DFT results

At the r²SCAN level, Au4In4Sn3Sb (space group P1) shows a DOS within ~0.4 eV of E_F of 0.368 states/eV per atom.

At the r²SCAN level, neutral Sb_{Ir} (site 3 of 3) in Sr2Ir4SnSb3 (space group P-4m2, tetragonal) (30 atoms per supercell) shows a DOS within ~0.4 eV of E_F of 0.517 states/eV per atom.

At the r²SCAN level, Hf2TiMoC2N2 (space group C2, monoclinic) shows a DOS within ~0.4 eV of E_F of 0.339 states/eV per atom and an enthalpy of mixing ΔH_mix from the Imm2 end members Ti3MoC2N2 and Hf3MoC2N2 of 29.17 meV atom⁻¹.

At the LDA level, a neutral Te vacancy (site 1 of 2) in Sc6GeAs2Te3 (space group P-1) (36-atom cell) shows a DOS within ~0.4 eV of E_F of 0.479 states/eV per atom.

According to r²SCAN, neutral V_{Nb} in NbNiCuAl (space group F-43m, cubic) (32 atoms per supercell) has a DOS within ~0.4 eV of E_F of 0.353 states/eV per atom.

At the rev-vdW-DF2 level, a neutral Al vacancy (next to 2 Al, 4 B and 8 Ru) in Ru4Al3B2 (space group P4/mmm) (36-atom cell) shows a DOS within ~0.4 eV of E_F of 0.430 states/eV per atom.

At the optB88-vdW level, Y_{Sn} in ζ′-Au5Sn (1 out of 4) shows a DOS within ~0.4 eV of E_F of 0.303 states/eV per atom.

At the r2SCAN+SOC level, TaPt12In3 (space group P4/mmm, tetragonal) shows a DOS within ~0.4 eV of E_F of 0.471 states/eV per atom.

According to rev-vdW-DF2, Mo_{Ta} in Ta2AlC MAX phase (space group P6_3/mmc, hexagonal) (1 out of 16) has a DOS within ~0.4 eV of E_F of 0.336 states/eV per atom.

According to vdW-DF-cx, CaMnIrO4 (space group P2/m, monoclinic) has a DOS within ~0.4 eV of E_F of 0.267 states/eV per atom, a degree of spin polarisation around E_F of 83.48 % and a highest spin magnetic moment among all atomic sites of 3.571 μB.

According to optPBE-vdW, Zn substituting for Al (site 3 of 3) in Y2RhAl8 (space group P4/mmm) (3.12% Zn) has a DOS within ~0.4 eV of E_F of 0.300 states/eV per atom.

According to AM05, Ni_{Si} (next to 3 Ru, 4 Sc and 2 Ti) in Sc2TiRu3Si3 (space group Cm, monoclinic) (1 out of 9) (remark: doubtful: the average over energy may be far from the value at the Fermi level itself, and can even change the other way) has a DOS within ~0.4 eV of E_F of 0.415 states/eV per atom.

According to BLYP, FeRh6Pt (space group P4/mmm, tetragonal) has a DOS within ~0.4 eV of E_F of 1.297 states/eV per atom and a highest spin magnetic moment among all atomic sites of 2.692 μB.

According to r2SCAN+rVV10, Rh_{Co} in CoCuO3 (space group R-3, rhombohedral) (1 out of 8) has a DOS within ~0.4 eV of E_F of 0.407 states/eV per atom, a degree of spin polarisation around E_F of -44.93 % and a highest spin magnetic moment among all atomic sites of 0.842 μB.

According to r2SCAN+SOC, neutral V_{Te} (next to 3 Hf) in a sheet of Hf2TiTe6 (27 atoms per supercell) has a DOS within ~0.4 eV of E_F of 0.503 states/eV per atom.

At the HLE17 level, a neutral S-on-Te antisite (next to 3 Hf) in HfSnS3Te (space group Cm) (24-atom cell) shows a DOS within ~0.4 eV of E_F of 0.070 states/eV per atom.